amorphous phase of In-Ga-Zn-O with 2:1:1 cation stoichiometry, Ga atom (bonded to 4 O at 1.80 to 1.93 Å) (the higher in coupling of 2 such), defect-free quenched configuration #5
functional: r²SCAN
remark: such values missed their lab check; a learned potential made the glass
quadrupole interaction constant C_Q of the ⁷¹Ga nucleus: 22.7 MHz
electric-field-gradient (EFG) asymmetry η: 0.61

gas-phase reaction TaF4Br → TaF3Br + F
functional: a collision-limit estimate on ωB97M-V//PBE0-D3(BJ)
remark: not checked against measurements
upper bound on log10(k∞/s⁻¹) at 200 °C: -43.9
upper bound on log10(k∞/s⁻¹) at 300 °C: -33.1
upper bound on log10(k∞/s⁻¹) at 400 °C: -25.5